Simulation summary

According to harmonic transition-state theory on optB88-vdW//rev-vdW-DF2, the reaction RuCp2* → Ru(cyclo[CCHCHCHCH])(Cp)* + H* on Ru(0001) precovered with 7.5 CO per nm² (1.59 nm² cell) (remark: the same calculation in rev-vdW-DF2 missed its lab check on clean surfaces' barriers; may be too fast, as any rise to the separated fragments isn't counted) has a log10(k_f/s⁻¹) at 200 °C of 9.4, a log10(k_f/s⁻¹) at 300 °C of 10.0 and a log10(k_f/s⁻¹) at 400 °C of 10.5. According to harmonic transition-state theory on r²SCAN+rVV10//rev-vdW-DF2, the reaction Ni(CH2CHCH2)(Cp)* + O* → Ni(CH2CHCH2)* + cyclo[CH(O)CHCHCHCH]* on Ni(111) (remark: the same calculation in rev-vdW-DF2 missed its lab check on barriers; its magnetic state may differ from rev-vdW-DF2's; the path may rise further; a lower minimum lies just before the saddle; only an estimate, as no saddle converged) has a log10 of the forward rate constant in site⁻¹ s⁻¹ at 200 °C and unit coverages of 9.3, a log10 of the forward rate constant in site⁻¹ s⁻¹ at 300 °C and unit coverages of 9.8 and a log10 of the forward rate constant in site⁻¹ s⁻¹ at 400 °C and unit coverages of 10.2. According to harmonic transition-state theory on rev-vdW-DF2, the Langmuir–Hinshelwood step RuCl₄* + H* → RuCl₃* + HCl* on H-precovered (16.7 H per nm²), Al-terminated RuAl(100) (slab area 1.07 × 10⁻¹⁴ cm² per cell) (remark: this method missed its lab check on clean surfaces' barriers; the layer rearranges into a higher form than its reference, and a lower one may exist; it may split as it lands; the barrier may be too high, as the path starts above the reactants' lowest state; only an estimate, as no saddle converged; may be too fast, as any rise to the separated fragments isn't counted; further bonds break past the saddle) has a log10 of the forward rate constant in site⁻¹ s⁻¹ at 200 °C and unit coverages of -30.3, a log10 of the forward rate constant in site⁻¹ s⁻¹ at 300 °C and unit coverages of -22.8 and a log10 of the forward rate constant in site⁻¹ s⁻¹ at 400 °C and unit coverages of -17.4. At the harmonic transition-state theory on optB88-vdW//rev-vdW-DF2 level, the reaction Cu(acac)2* → Cu(acac)* + acac* on the Al-terminated θ-CuAl₂(001) surface predosed with 2.7 CH₃CH(CH₂)CH₃ per nm² (1.83 nm² cell, acac: acetylacetonate) (remark: the same calculation in rev-vdW-DF2 missed its lab check on clean surfaces' barriers; the surface itself rearranges; the layer rearranges into a higher form than its reference, and a lower one may exist; it may split as it lands; the search may have missed a lower arrangement of the layer; may be too fast, as any rise to the separated fragments isn't counted) shows a log10(k_f/s⁻¹) at 200 °C of 9.3, a log10(k_f/s⁻¹) at 300 °C of 9.9 and a log10(k_f/s⁻¹) at 400 °C of 10.3. According to harmonic transition-state theory on RPBE//rev-vdW-DF2, the reaction (MeCp)* → cyclo[C(CH2)CHCHCHCH]* + H* on Al-terminated D023-ZrAl3(110) has a log10(k_f/s⁻¹) at 200 °C of -1.6, a log10(k_f/s⁻¹) at 300 °C of 0.8, a log10(k_f/s⁻¹) at 400 °C of 2.5 and a log10 of the reverse rate constant in s⁻¹ at 300 °C, per site at unit coverages of 4.1. At the harmonic transition-state theory on optB88-vdW//rev-vdW-DF2 level, CHCHCHCHCH* formation from adsorbed cyclopentadienyl on Ir(100) (remark: the same calculation in rev-vdW-DF2 missed its lab check on barriers) shows a log10(k_f/s⁻¹) at 200 °C of 2.6, a log10(k_f/s⁻¹) at 300 °C of 4.3, a log10(k_f/s⁻¹) at 400 °C of 5.6 and a log10 k_r (s⁻¹) for the reverse reaction at 300 °C of 7.4. At the harmonic transition-state theory on RPBE//rev-vdW-DF2 level, loss of one Cl atom from adsorbed Al(C₂H₅)₃Cl to the surface, forming Al(C₂H₅)₃* and Cl*, on Al-terminated Ni₂Al₃(101̄1) (remark: no saddle, and the path may rise further; a reactant or product has no intact minimum) shows a log10(k_f/s⁻¹) at 200 °C of 10.6, a log10(k_f/s⁻¹) at 300 °C of 11.2 and a log10(k_f/s⁻¹) at 400 °C of 11.7. According to harmonic transition-state theory on rev-vdW-DF2, the reaction Al(C2H5)2(Cp)* → Al(C2H5)(Cp)* + C2H5* on Al/Ni-terminated NiAl(110) (remark: this method missed its lab check on barriers; an adsorbate's ring lies on the surface, and has nearly left its metal) has a log10(k_f/s⁻¹) at 200 °C of 9.1, a log10(k_f/s⁻¹) at 300 °C of 9.8 and a log10(k_f/s⁻¹) at 400 °C of 10.3. At the harmonic transition-state theory on optB88-vdW//rev-vdW-DF2 level, the reaction Mo((CH3)3CN)2(N(CH3)2)2* → Mo((CH3)3CN)2(N(CH3)2)* + N(CH3)2* on Si-terminated tetragonal MoSi2(112) precovered with 3.6 I per nm² (slab area 1.65 × 10⁻¹⁴ cm² per cell) (remark: the same calculation in rev-vdW-DF2 missed its lab check on clean surfaces' barriers; no saddle was found on the path; may be too fast, as any rise to the separated fragments isn't counted) shows a log10(k_f/s⁻¹) at 200 °C of 4.0, a log10(k_f/s⁻¹) at 300 °C of 5.8 and a log10(k_f/s⁻¹) at 400 °C of 7.0. At the harmonic transition-state theory on rev-vdW-DF2 level, CC(O)CHC(CF₂)O* → CC(O)CHC(CF)O* + F* on η2-CuAl(001) (Al/Cu-terminated, axis convention b < c < a) (remark: this method missed its lab check on barriers; the surface itself rearranges) shows a log10(k_f/s⁻¹) at 200 °C of 11.2, a log10(k_f/s⁻¹) at 300 °C of 11.5, a log10(k_f/s⁻¹) at 400 °C of 11.7 and a log10 of the reverse rate constant in s⁻¹ at 300 °C, per site at unit coverages of -3.0. According to harmonic transition-state theory on rev-vdW-DF2, the reaction N2O* → NO* + N* on Mo(110) precovered with 8.9 Cl per nm² (1.12 nm² cell) (remark: this method missed its lab check on clean surfaces' barriers; the layer rearranges into a higher form than its reference, and a lower one may exist; an adsorbed state may be short-lived) has a log10(k_f/s⁻¹) at 200 °C of 8.7, a log10(k_f/s⁻¹) at 300 °C of 9.5 and a log10(k_f/s⁻¹) at 400 °C of 10.1. At the harmonic transition-state theory on rev-vdW-DF2 level, the reaction SiHCl₃* → SiHCl₂* + Cl* on Si-terminated PtSi(011) (axes b < a < c) precovered with 5.1 F per nm² (slab area 1.58 × 10⁻¹⁴ cm² per cell) (remark: this method missed its lab check on clean surfaces' barriers) shows a log10(k_f/s⁻¹) at 200 °C of -6.6, a log10(k_f/s⁻¹) at 300 °C of -3.4, a log10(k_f/s⁻¹) at 400 °C of -1.2 and a log10 of the reactive uptake coefficient at 300 °C, excluding site blocking by the layer of -17.0. At the harmonic transition-state theory on optB88-vdW//rev-vdW-DF2 level, the reaction CoCp(CO)2* → Co(cyclo[CCHCHCHCH])(CO)2* + H* on Co/Si-terminated CoSi(100) precovered with 2.6 N(CH3)2 per nm² (slab area 1.56 × 10⁻¹⁴ cm² per cell) (remark: the same calculation in rev-vdW-DF2 missed its lab check on clean surfaces' barriers; an adsorbed state may be short-lived; may be too fast, as any rise to the separated fragments isn't counted) shows a log10(k_f/s⁻¹) at 200 °C of 10.2, a log10(k_f/s⁻¹) at 300 °C of 10.6 and a log10(k_f/s⁻¹) at 400 °C of 10.9. According to harmonic transition-state theory on r²SCAN+rVV10//rev-vdW-DF2, the reaction Rh(EtCp)(chd)* + O* → Rh(cyclo[C(CHCH3)CHCHCHCH])(chd)* + OH* on Rh(111) precovered with 7.6 O per nm² (1.57 nm² cell, chd: 1,3-cyclohexadiene) (remark: the same calculation in rev-vdW-DF2 missed its lab check on clean surfaces' barriers; the energy of spin polarization is rev-vdW-DF2's; the layer rearranges into a lower form than its reference; includes a transfer of charge that depends on the cell, and is probably overstated; the layer has a lower arrangement that the search missed; the search may have missed a lower arrangement of the layer; the slab's lower magnetic state isn't used; may be too fast, as any rise to the separated fragments isn't counted) has a log10 of the forward rate constant in site⁻¹ s⁻¹ at 200 °C and unit coverages of 4.1, a log10 of the forward rate constant in site⁻¹ s⁻¹ at 300 °C and unit coverages of 5.7 and a log10 of the forward rate constant in site⁻¹ s⁻¹ at 400 °C and unit coverages of 6.8. According to harmonic transition-state theory on r²SCAN+rVV10//rev-vdW-DF2, the surface reaction CH₃N(CH₂)CH₂CH₂N(CH₃)CH₃_ads → CH₃N(CH₃)CH₂CH₂N(CH₂)CH₂_ads + H_ads on CoSi₂(110), Co/Si termination (remark: the same calculation in rev-vdW-DF2 missed its lab check on barriers; the barrier may be too low, as DFT didn't follow the whole path) has a log10(k_f/s⁻¹) at 200 °C of 3.4, a log10(k_f/s⁻¹) at 300 °C of 5.0, a log10(k_f/s⁻¹) at 400 °C of 6.2 and a log10 of the reverse rate constant in s⁻¹ at 300 °C, per site at unit coverages of 4.4. According to harmonic transition-state theory on RPBE//rev-vdW-DF2, the reaction Ni(CO)* → Ni* + CO* on Ni-terminated δ-Ni2Si(100) (axes b < a < c) precovered with 5.7 CO per nm² (slab area 1.05 × 10⁻¹⁴ cm² per cell) (remark: the surface itself rearranges; no saddle, and the path may rise further; may be too fast, as any rise to the separated fragments isn't counted) has a log10(k_f/s⁻¹) at 200 °C of 2.5, a log10(k_f/s⁻¹) at 300 °C of 4.2 and a log10(k_f/s⁻¹) at 400 °C of 5.3.